{"compound": "Ce3CoAlS7", "space_group": "P6_3", "method": "PBEsol+U", "static relative permittivity": 17.9}
{"compound": "Y3O4Br", "space_group": "Cmcm", "method": "r²SCAN", "static relative permittivity": 13.0}
{"compound": "Ba2CoSbO6", "space_group": "I4/mmm", "method": "r2SCAN+U and HSE06", "static relative permittivity": 24.5}
{"compound": "Ca2ZnWN4", "space_group": "Pmn2_1", "method": "r²SCAN", "static relative permittivity": 11.8}
{"compound": "In2Ga3P3S3", "space_group": "Pmm2", "method": "r²SCAN", "static relative permittivity": 13.0}
{"compound": "Sb2S3", "space_group": "P-1", "method": "r2SCAN and r2SCAN+rVV10", "static relative permittivity": 10.6, "experiment": "Sb2S3 (stibnite, Pnma): static permittivity 180 (along c, 298 K, at 1 kHz)"}
{"compound": "CrV(PO4)2F2", "space_group": "P-1", "method": "r2SCAN+U and HSE06", "static relative permittivity": 16.3}
{"compound": "CaH2P4O12", "space_group": "P2_1/c", "method": "r²SCAN", "static relative permittivity": 5.1}
{"compound": "YAlTeO6", "space_group": "P-31c", "method": "r²SCAN", "static relative permittivity": 11.7}
{"compound": "Ca3AlSb3", "space_group": "Pnma", "method": "r2SCAN and r2SCAN+rVV10", "static relative permittivity": 17.1}
{"compound": "BaSrAs2", "space_group": "P-62m", "method": "r2SCAN and r2SCAN+rVV10", "static relative permittivity": 12.0}
{"compound": "Li4WO5", "space_group": "P-1", "method": "r²SCAN", "static relative permittivity": 18.7}